compound	space group	method	lowest ω$_{opt}$(Γ) (< 0 if imaginary) [cm⁻¹]	average high-frequency dielectric constant	isotropically averaged refractive index n(λ → ∞)
K2Sn2TeSe5	P1	r²SCAN	40.25	5.892	2.427